[r2SCAN meta-GGA] monoclinic hafnium(IV) oxide, nearest-neighbor Si_{Hf}–Sr_{Hf} pair: binding energy for Si_{Hf}^0 + Sr_{Hf}^2- -> (Si_{Hf}-Sr_{Hf})^2- (energy released on pairing) = 0.97 eV